DFT results

Q: What does r²SCAN+rVV10 give for GeTa2O6 (C2/c, monoclinic)?
A: The E_form is -2.71 eV/atom.

Task: estimate the r2SCAN result for Nd3Sc2Ga3O12 (Ia-3d).
Answer: E_form -3.21 eV/atom